First-principles data

a-InGaZnO (In:Ga:Zn = 10:1:1), In atom (bonded to 6 O; 2.73 Å from the defect) at two interstitial H from a split H2 (charge 0; as one H on metal and a hydroxyl; the metals nearest to either H are In at 1.9 Å, In at 2.0 Å, In at 2.5 Å, In at 2.6 Å and In at 2.7 Å) by r²SCAN (remark: such values missed their lab check, which had only other elements; a learned potential made the glass) → QCC C_Q for In-115 234 MHz, asymmetry ηQ of the quadrupole coupling tensor 0.73
amorphous In-Zn-O with In:Zn = 5:1, In atom (bonded to 5 O; 3.91 Å from the defect) at interstitial H (charge +1; as a hydroxyl; nearest metals In at 2.6 Å, In at 2.8 Å, In at 2.9 Å, In at 2.9 Å and In at 3.1 Å) by r²SCAN (remark: such values missed their lab check, which had only other elements; a learned potential made the glass) → QCC C_Q for In-115 238 MHz, asymmetry ηQ of the quadrupole coupling tensor 0.84